First-principles data

TASK run on a-ZrO2/a-Al2O3 interface with a nearby oxygen vacancy, depth in a-Al2O3 = 0.1 Å, relative to interface 1 (remark: one site in one model; a metastable level in HSE06; the same calculation in HSE06 missed its lab check) finished: E_t − E_v (+1/0), a-ZrO2 = 2.92 eV